| Crystal | Case | Theory | Remark | Result |
|---|---|---|---|---|
| reaction of adsorbed H₂O₂ with adsorbed O to give adsorbed OOH and adsorbed OH on Mo(110) pre-covered with 10.7 O atoms per nm² | simulation cell of 1.12 nm² in the surface plane | harmonic transition-state theory on optB88-vdW//rev-vdW-DF2 | the same calculation in rev-vdW-DF2 missed its lab check on clean surfaces' barriers; an adsorbed state may be short-lived; the layer has a lower arrangement that the search missed; the layer rearranges into a higher form than its reference, and a lower one may exist; only an estimate, as no saddle converged | log10 of the forward reaction rate per site in s⁻¹ at unit coverages and 200 °C 8.0; log10 of the forward reaction rate per site in s⁻¹ at unit coverages and 300 °C 8.8; log10 of the forward reaction rate per site in s⁻¹ at unit coverages and 400 °C 9.4 |
| surface reaction Ru(CO)₅(ads) → Ru(CO)₄(ads) + CO(ads) on Ru(0001) at an initial CO coverage of 3.8 nm⁻² | simulation cell of 1.59 nm² in the surface plane | harmonic transition-state theory on optB88-vdW//rev-vdW-DF2 | the same calculation in rev-vdW-DF2 missed its lab check on clean surfaces' barriers; a ligand is bound by another atom than usual; it may split as it lands; the saddle is mainly another motion than the bond's breaking; may be too fast, as any rise to the separated fragments isn't counted | log10(kf/s⁻¹) at 200 °C 13.0; log10(kf/s⁻¹) at 300 °C 13.1; log10(kf/s⁻¹) at 400 °C 13.1 |
| SiH₂Br₂* → SiHBr₂* + H* on Si-terminated ZrSi₂(021) (c < a < b) | - | harmonic transition-state theory on RPBE//rev-vdW-DF2 | the reactant is unbound in this method, so this means little | log10(kf/s⁻¹) at 200 °C 10.9; log10(kf/s⁻¹) at 300 °C 11.2; log10(kf/s⁻¹) at 400 °C 11.5 |
| loss of one H atom from adsorbed CH₂NH₂ to the surface, forming CH₂NH* and H*, on Al-terminated Ni₂Al₃(10-11) | - | harmonic transition-state theory on optB88-vdW//rev-vdW-DF2 | the same calculation in rev-vdW-DF2 missed its lab check on barriers | log10(kf/s⁻¹) at 200 °C 4.7; log10(kf/s⁻¹) at 300 °C 6.2; log10(kf/s⁻¹) at 400 °C 7.2; lg(k_rev/s⁻¹) at 300 °C, site-normalised, unit coverages 1.0 |
| reaction Ir(CH2CHCHCH2)(Cp)* → Ir(cyclo[CCHCHCHCH])(CH2CHCHCH2)* + H* on Ir(111) precovered with 1.9 (Cp) per nm² | simulation cell of 1.61 nm² in the surface plane | harmonic transition-state theory on r²SCAN+rVV10//rev-vdW-DF2 | the same calculation in rev-vdW-DF2 missed its lab check on clean surfaces' barriers; the layer has a lower arrangement that the search missed; may be too fast, as any rise to the separated fragments isn't counted | log10(kf/s⁻¹) at 200 °C 12.0; log10(kf/s⁻¹) at 300 °C 12.1; log10(kf/s⁻¹) at 400 °C 12.3 |
| SiH₄* dissociation to SiH₃* + H* on the Ru/Si termination of CsCl-type RuSi(110), Si-precovered at 14.4 nm⁻² | simulation cell of 0.97 nm² in the surface plane | harmonic transition-state theory on r²SCAN+rVV10//rev-vdW-DF2 | the same calculation in rev-vdW-DF2 missed its lab check on clean surfaces' barriers; the surface itself rearranges | log10(kf/s⁻¹) at 200 °C 2.2; log10(kf/s⁻¹) at 300 °C 3.7; log10(kf/s⁻¹) at 400 °C 4.8; lg(k_rev/s⁻¹) at 300 °C, site-normalised, unit coverages 1.2; log10 of the reaction probability per incident gas molecule at 300 °C -8.4 |
| elementary step *SiHI → *SiI + *H on the Si/Ti-terminated (131) facet of TiSi₂ (C54 structure, a < b < c) | - | harmonic transition-state theory on RPBE//rev-vdW-DF2 | - | log10(kf/s⁻¹) at 200 °C 9.8; log10(kf/s⁻¹) at 300 °C 10.4; log10(kf/s⁻¹) at 400 °C 10.8; lg(k_rev/s⁻¹) at 300 °C, site-normalised, unit coverages 9.9 |
| elementary step SiH₂I₂* → SiH₂I* + I* on the Si termination of tetragonal MoSi₂(112) at 6.5 nm⁻² Br precoverage | simulation cell of 1.24 nm² in the surface plane | harmonic transition-state theory on r²SCAN+rVV10//rev-vdW-DF2 | the same calculation in rev-vdW-DF2 missed its lab check on clean surfaces' barriers; the surface itself rearranges; the layer has a lower arrangement that the search missed; the barrier may be too high, as the path starts above the reactants' lowest state; the layer rearranges into a higher form than its reference, and a lower one may exist | log10(kf/s⁻¹) at 200 °C -13.2; log10(kf/s⁻¹) at 300 °C -8.8; log10(kf/s⁻¹) at 400 °C -5.6 |
| reaction Al(CH3CH(CH2)CH3)2* + Ni(tmeda)Cl2* → Al(CH3CH(CH2)CH3)2Cl* + Ni(tmeda)Cl* on Al-terminated NiAl(100) | tmeda: tetramethylethylenediamine | harmonic transition-state theory on r²SCAN+rVV10//rev-vdW-DF2 | the same calculation in rev-vdW-DF2 missed its lab check on barriers; the saddle has no imaginary mode on a rigid slab; the barrier may be far too high, as the path may not begin at the reactant's lowest pose | log10 of the forward reaction rate per site in s⁻¹ at unit coverages and 200 °C 1.5; log10 of the forward reaction rate per site in s⁻¹ at unit coverages and 300 °C 3.8; log10 of the forward reaction rate per site in s⁻¹ at unit coverages and 400 °C 5.3; lg(k_rev/s⁻¹) at 300 °C, site-normalised, unit coverages 3.6 |
| H₂O₂* → OOH* + H* on Co(0001) | - | harmonic transition-state theory on rev-vdW-DF2 | this method missed its lab check on barriers; only an estimate, as no saddle converged; a reactant or product has no intact minimum; further bonds break past the saddle | log10(kf/s⁻¹) at 200 °C 7.2; log10(kf/s⁻¹) at 300 °C 8.2; log10(kf/s⁻¹) at 400 °C 8.9; log10 of the reaction probability per incident gas molecule at 300 °C -2.4 |
| the reaction Ti(CH3)Cp2* → TiCp2* + CH3* on Si/Ti-terminated Ti5Si3(0001) | - | harmonic transition-state theory on optB88-vdW//rev-vdW-DF2 | the same calculation in rev-vdW-DF2 missed its lab check on barriers; the program warned about an electronic state; an adsorbate's ring lies on the surface, and has nearly left its metal | log10(kf/s⁻¹) at 200 °C 7.2; log10(kf/s⁻¹) at 300 °C 8.3; log10(kf/s⁻¹) at 400 °C 9.0 |
| ZrCpCl3* + AlI₃* → ZrCpCl2* + AlClI₃* on Al-terminated D0_23-ZrAl₃(110) | - | harmonic transition-state theory on optB88-vdW//rev-vdW-DF2 | the same calculation in rev-vdW-DF2 missed its lab check on barriers; the saddle has no imaginary mode on a rigid slab; the saddle is mainly another motion than the bond's breaking; further bonds break past the saddle | log10 of the forward reaction rate per site in s⁻¹ at unit coverages and 200 °C 7.8; log10 of the forward reaction rate per site in s⁻¹ at unit coverages and 300 °C 8.5; log10 of the forward reaction rate per site in s⁻¹ at unit coverages and 400 °C 9.0; lg(k_rev/s⁻¹) at 300 °C, site-normalised, unit coverages 12.6 |
| the reaction AlH(CH3)I* → AlHI* + CH3* on Al/Cu-terminated θ-CuAl2(101) | - | harmonic transition-state theory on r²SCAN+rVV10//rev-vdW-DF2 | the same calculation in rev-vdW-DF2 missed its lab check on barriers | log10(kf/s⁻¹) at 200 °C 5.8; log10(kf/s⁻¹) at 300 °C 6.9; log10(kf/s⁻¹) at 400 °C 7.7; lg(k_rev/s⁻¹) at 300 °C, site-normalised, unit coverages 8.8; log10 of the reaction probability per incident gas molecule at 300 °C 0.0 |
| the reaction Rh(MeCp)* → Rh(cyclo[C(CH2)CHCHCHCH])* + H* on Rh(100) | - | harmonic transition-state theory on optB88-vdW//rev-vdW-DF2 | the same calculation in rev-vdW-DF2 missed its lab check on barriers; a ligand is bound by another atom than usual; an adsorbate's ring lies on the surface, and has nearly left its metal; the barrier may be too low, as DFT didn't follow the whole path | log10(kf/s⁻¹) at 200 °C 8.4; log10(kf/s⁻¹) at 300 °C 9.2; log10(kf/s⁻¹) at 400 °C 9.8 |
| dissociation of adsorbed CH₃CH₂CCHCHCHCH into adsorbed CH₃CH₂CCHCCHCH and H on the Co/Si-terminated CoSi₂(110) surface | - | harmonic transition-state theory on RPBE//rev-vdW-DF2 | - | log10(kf/s⁻¹) at 200 °C 11.5; log10(kf/s⁻¹) at 300 °C 11.9; log10(kf/s⁻¹) at 400 °C 12.2; lg(k_rev/s⁻¹) at 300 °C, site-normalised, unit coverages 4.1 |
| SiHCl₃* → SiHCl₂* + Cl* step on a NiSi(111) slab with Ni/Si termination and 1.3 iPr-amd per nm² already adsorbed | 1.54 nm² cell, iPr-amd: N,N'-diisopropylacetamidinate | harmonic transition-state theory on r²SCAN+rVV10//rev-vdW-DF2 | the same calculation in rev-vdW-DF2 missed its lab check on clean surfaces' barriers; a lower path, on which other bonds change too, may exist | log10(kf/s⁻¹) at 200 °C -1.1; log10(kf/s⁻¹) at 300 °C 1.3; log10(kf/s⁻¹) at 400 °C 3.0; lg(k_rev/s⁻¹) at 300 °C, site-normalised, unit coverages -11.4; log10 of the reactive sticking probability at 300 °C, assuming no blocking by the layer -10.6 |
| reaction Ru(Me-amd)2* → Ru(Me-amd)* + Me-amd* on Al/Ru-terminated RuAl(110) | Me-amd: N,N'-dimethylacetamidinate | harmonic transition-state theory on RPBE//rev-vdW-DF2 | the barrier may be far too high, as the path may not begin at the reactant's lowest pose | log10(kf/s⁻¹) at 200 °C -4.1; log10(kf/s⁻¹) at 300 °C -0.9; log10(kf/s⁻¹) at 400 °C 1.3; lg(k_rev/s⁻¹) at 300 °C, site-normalised, unit coverages -9.3 |
| the reaction SiH3Cl* → SiH2Cl* + H* on Si-terminated TaSi2(10-12) precovered with 7.9 Br per nm² | 1.53 nm² cell | harmonic transition-state theory on RPBE//rev-vdW-DF2 | the surface itself rearranges; an adsorbed state may be short-lived; the layer has a lower arrangement that the search missed; may include a further rebuilding of the surface; the reactant is unbound in this method, so this means little | log10(kf/s⁻¹) at 200 °C -8.9; log10(kf/s⁻¹) at 300 °C -5.6; log10(kf/s⁻¹) at 400 °C -3.2 |
| reaction HfCp2* → Hf(cyclo[CCHCHCHCH])(Cp)* + H* on Si-terminated HfSi(210) (axes b < c < a) | - | harmonic transition-state theory on optB88-vdW//rev-vdW-DF2 | the same calculation in rev-vdW-DF2 missed its lab check on barriers | log10(kf/s⁻¹) at 200 °C 9.0; log10(kf/s⁻¹) at 300 °C 9.7; log10(kf/s⁻¹) at 400 °C 10.2; lg(k_rev/s⁻¹) at 300 °C, site-normalised, unit coverages 4.8 |
| reaction Hf(cyclo[CCHCHCHCH])(Cp)* → Hf(cyclo[CCHCHCHCH])* + (Cp)* on Hf/N-terminated HfN(100) | - | harmonic transition-state theory on optB88-vdW//rev-vdW-DF2 | the same calculation in rev-vdW-DF2 missed its lab check on barriers; DFT didn't follow the whole path | log10(kf/s⁻¹) at 200 °C -0.4; log10(kf/s⁻¹) at 300 °C 1.9; log10(kf/s⁻¹) at 400 °C 3.5 |
| SiHCl₃* → SiCl₃* + H* on Mo₃Si(110), Si-terminated, 3.0 CO nm⁻² precoverage | simulation cell of 1.35 nm² in the surface plane | harmonic transition-state theory on optB88-vdW//rev-vdW-DF2 | the same calculation in rev-vdW-DF2 missed its lab check on clean surfaces' barriers; may be too fast, as any rise to the separated fragments isn't counted | log10(kf/s⁻¹) at 200 °C 10.8; log10(kf/s⁻¹) at 300 °C 11.1; log10(kf/s⁻¹) at 400 °C 11.2 |